Within HISS, Al2Au3 (R-3m) is found to have a density of states within about 0.2 eV of the Fermi level of 0.282 states/eV per atom.